First-principles data

[optPBE-vdW] Pb3Te2Br2 (P-1) (remark: doubtful): hole mass (harmonic mean over directions) = 0.430 m_e
[DFT-PBEsol] YNiF5 (C2/c) (remark: not the ground state; doubtful): hole mass (harmonic mean over directions) = 7.526 m_e
[DFT-PBEsol] scheelite-type yttrium arsenate: hole mass (harmonic mean over directions) = 1.743 m_e, shear modulus (Hill average) = 73.14 GPa, Young's modulus (Hill average) = 189.8 GPa, elastic constant C11 = 271.2 GPa, elastic constant C12 = 129.6 GPa, elastic constant C13 = 98.49 GPa
[vdW-DF] CsKIn2F6 (R3): hole mass (harmonic mean over directions) = 2.124 m_e, shear modulus (Hill average) = 8.47 GPa, Young's modulus (Hill average) = 23.24 GPa, highest zone-centre vibration of the computed cell = 422.6 cm⁻¹, Poisson's ratio (Hill average) = 0.372, longitudinal speed of sound in a polycrystal = 3.227 km/s
[DFT-PBEsol] LiSc2NbN4 (Fmm2) (remark: doubtful): hole mass (harmonic mean over directions) = 0.888 m_e
[MS-B86bl] In2Al3GaTe5Se (Cm): hole mass (harmonic mean over directions) = 0.545 m_e
[DFT-PBEsol] Cs3TcO4 (I-42m) (remark: doubtful): hole mass (harmonic mean over directions) = 3.579 m_e
[MVS] NaAgZnCdIn2S6 (Pm): hole mass (harmonic mean over directions) = 0.739 m_e
[DFT (LDA)] Cs4Cu3AgO4 (Fmm2) (remark: doubtful): hole mass (harmonic mean over directions) = 3.192 m_e
[r²SCAN+D3(BJ)] Bi4STe4Se (Cm): hole mass (harmonic mean over directions) = 0.209 m_e, energy of mixing from Bi4STe5 and Bi4SSe5 in the Cm structure = -7.276 meV/atom
[DFT-PBEsol] platinum triiodide (C2/c) (remark: doubtful: the gap is so narrow that the bands may be inverted): hole mass (harmonic mean over directions) = 1.102 m_e
[DFT (LDA)] RbCaBrI2 (P2_1/m): hole mass (harmonic mean over directions) = 1.716 m_e
[rev-vdW-DF2] InGa5TeSeS4 (Cm): hole mass (harmonic mean over directions) = 0.302 m_e, energy of mixing from InGa5TeSe5 and InGa5TeS5 in the Cm structure = -2.833 meV/atom
[SCAN] CuI (P-3m1), sheet, 1 layer: hole mass (harmonic mean over directions) = 0.582 m_e
[SCAN] SrSnTeO6 (P312): hole mass (harmonic mean over directions) = 4.248 m_e
[r²SCAN+D3(BJ)] LuScS2Br2 (Pmm2), 2D form, layer count 2 (remark: doubtful): hole mass (harmonic mean over directions) = 0.473 m_e
[MS2] Hf2N2Se (Immm): hole mass (harmonic mean over directions) = 0.380 m_e
[DFT-HSE06] RbHgTlCl6 (P312) (remark: doubtful): hole mass (harmonic mean over directions) = 3.791 m_e
[DFT-r2SCAN] BaSrCdPBi (Cmc2_1): hole mass (harmonic mean over directions) = 0.268 m_e
[r²SCAN+D3(BJ)] GdSI (Pmmn): hole mass (harmonic mean over directions) = 0.903 m_e, largest spin moment on one atom = 6.768 μB
[mBEEF] Li4BaAs2 (R-3m): hole mass (harmonic mean over directions) = 0.467 m_e
[DFT-PBEsol] Na3LiTi4Ir4Sn4 (P-43m) (remark: doubtful): hole mass (harmonic mean over directions) = 0.746 m_e
[SG4] SrCaPd2O6 (Amm2): hole mass (harmonic mean over directions) = 2.194 m_e, shear modulus (Hill average) = 72.56 GPa, Young's modulus (Hill average) = 187.5 GPa, highest zone-centre vibration of the computed cell = 624.2 cm⁻¹, Poisson's ratio (Hill average) = 0.292, longitudinal speed of sound in a polycrystal = 6.290 km/s
[EV93] Li4Hf3TiRh4Pb4 (P-43m) (remark: doubtful): hole mass (harmonic mean over directions) = 0.656 m_e